First-principles data

r²SCAN run on GaPSeS₃ [P1, #1] finished: largest linear electro-optic coefficient = 5.89 pm/V, largest EO figure of merit n³r = 78.7 pm/V, highest n³r normalized by the relative permittivity in the field direction = 9.57 pm/V